transition-state theory on PBEsol with r²SCAN+rVV10's prefactor predicts that a single Ru adatom on Cu(111) with Pd in a quarter of its top layer (remark: not checked against measurements; the added element's arrangement is assumed) has a k_hop per path along the easiest direction (T = 25 °C) of 1e+08 s⁻¹, a k_hop per path along the easiest direction (T = 100 °C) of 7.2e+08 s⁻¹, a k_hop per path along the easiest direction (T = 250 °C) of 6.5e+09 s⁻¹ and a k_hop per path along the easiest direction (T = 400 °C) of 2.2e+10 s⁻¹.

transition-state theory on RPBE with r²SCAN+rVV10's prefactor predicts that a single adsorbed molybdenum atom on (0001)-oriented ruthenium strained 3% in biaxial tension (remark: not checked against measurements) has a k_hop per path along the easiest direction (T = 25 °C) of 6500 s⁻¹, a k_hop per path along the easiest direction (T = 100 °C) of 350000 s⁻¹, a k_hop per path along the easiest direction (T = 250 °C) of 3.3e+07 s⁻¹ and a k_hop per path along the easiest direction (T = 400 °C) of 4.1e+08 s⁻¹.